{"formula": "Y/F co-doped BaTiO3 perovskite (1 Y replacing Ti and 1 F replacing O per 8 f.u.)", "case": "lowest arrangement found, stress-free, space group P1, pseudocubic axes a ≤ b ≤ c", "xc": "PBEsol on r2SCAN+rVV10 geometries", "remark": "not checked against measurements", "mean Born effective charge of F along b [e]": -2.48, "mean Born effective charge of F along c [e]": -1.32}